Computed values

Compound; Case; Method; Remark; Result
Al + Zr system (two neutral atoms in free space); projectile: Al, target: Zr at rest, energy: lab frame, scattering: classical, potential: repulsive part, state: lowest found; scalar-relativistic r²SCAN; not checked against measurements; "cross-section for nuclear stopping at an energy of 130 eV 175 eV Å²; cross-section for nuclear stopping at an energy of 389 eV 298 eV Å²; cross-section for nuclear stopping at an energy of 1296 eV 474 eV Å²; cross-section for nuclear stopping at an energy of 3887 eV 668 eV Å²"
ZrO2:Ce (Pca2₁, Ce on 6.25% of cation sites); cell relaxed to zero stress, single Zr30Ce2O64 SQS, lowest-energy polarization inversion path found with no imposed uniformity, 32 f.u.; HSE06 on r²SCAN+rVV10 geometries; not checked against measurements; transition-state energy for polarization switching, relative to the initial polar state 30.6 meV per formula unit